formula & symmetry & system & method & remark & result \\
\hline
AgAu3In2Y2 & P-4m2, #115 & - & HSE06 & - & density of states within about 0.4 eV of the Fermi level 0.326 states/eV per atom; highest zone-centre vibration of the computed cell 169.5 cm⁻¹; energy of mixing from YAg2In and YAu2In in the Fm-3m structure -6.505 meV/atom \\
BNbO4 & F-43m, #216 & +2% biaxial strain in (001), no Poisson relaxation & r²SCAN+D3(BJ) & - & static dielectric constant 6.0 \\
Bi2O2S3Sr2 & C2/m, #12 & - & PBEsol+D3(BJ) & doubtful: it includes the strain energy of another functional's geometry & formation energy -1.69 eV per atom \\
InN2Sc & P3m1, #156 & - & PBEsol & - & shear modulus (Hill average) 47.11 GPa; Young's modulus (Hill average) 127.0 GPa; elastic constant C11 225.8 GPa; elastic constant C12 125.1 GPa; elastic constant C13 107.1 GPa \\
As4BeHgPb2 & I-42m, #121 & - & r2SCAN & - & density of states within about 0.2 eV of the Fermi level 0.105 states/eV per atom \\
CrNb3V2 & Cmmm, #65 & - & rMS-RPBEl & - & calculated band gap 0.00 eV \\
SrAuCuSi2 & I-4m2 & -1.6% uniaxial strain along [001] & HSE06 & without LO-TO splitting & highest zone-center phonon frequency 387 cm⁻¹ \\
P4Se3Ta4Te & C2, #5 & - & LDA & - & density of states within about 0.4 eV of the Fermi level 0.439 states/eV per atom \\
Ag3SSe3Ta & R3m, #160 & under biaxial strain of -0.75% in the (0001) plane & r2SCAN & - & lowest optical phonon at the zone centre (negative if imaginary) 35.25 cm⁻¹; mean electronic relative permittivity 4.892; long-wavelength refractive index (mean over directions) 2.212 \\
HfTi2MoN4 & P3m1 & - & mBEEF & - & density of states within about 0.2 eV of the Fermi level 0.535 states/eV per atom \\
C4NbSiV2 & P3m1, #156 & - & HSE06 & - & lowest optical phonon at the zone centre (negative if imaginary) 92.11 cm⁻¹ \\
Cu3Au-type Ir3Nb & - & +3% [110] uniaxial strain & HSE06 & - & density of states within about 0.2 eV of the Fermi level 0.248 states/eV per atom; mean Fermi velocity 7.980 10⁵ m/s; energy relative to the unstrained cell 22.70 meV/atom; uniaxial stress, positive in tension 15.88 GPa \\
Pb4STe3 & C2/m, #12 & - & HSE06 & - & calculated smallest direct gap 1.122 eV \\
NaAlSeS & C2 & - & HSE06+BSE & - & refractive index at 589 nm with excitons 2.318 \\
Zn5SSe3Te & R3m & - & PBEsol & - & volume 22.8 Å³ per atom \\
CoFe2Si & C2/m, #12 & - & PET-OMat-S (machine-learned potential) & - & highest zone-centre vibration of the computed cell 356.6 cm⁻¹ \\